Within r2SCAN+rVV10//rev-vdW-DF2, surface decomposition of CH3C* to CH2C* + H* on the Al termination of Al3Ti(110) (remark: the same calculation in rev-vdW-DF2 missed its lab check) is found to have a forward activation barrier from the adsorbed reactant of 0.67 eV.